Calculated properties

Formula, System, Method, Kinetic energy of the F along the normal (at 6.11 fs) [eV], Kinetic energy of the F along the normal (at 13.46 fs) [eV], Kinetic energy of the F along the normal (at 21.12 fs) [eV], Kinetic energy of the F along the normal (at 32.84 fs) [eV], Kinetic energy of the F along the normal (at 47.78 fs) [eV], Kinetic energy of the F along the normal (at 65.56 fs) [eV]
"fluorinated α-Al2O3(0001), with 15.3 bridging F per nm², then modified (O replaced by 2 F: 0.7 per nm²)", "recoil ejection of F from the surface, outermost F atom with 1 F-Al bond to the surface, 8.38 eV recoil along the outward surface normal, 1.37 nm² cell, 0 K, single trajectory", r2SCAN molecular dynamics, 6.39, 4.06, 2.61, 1.57, 0.99, 0.69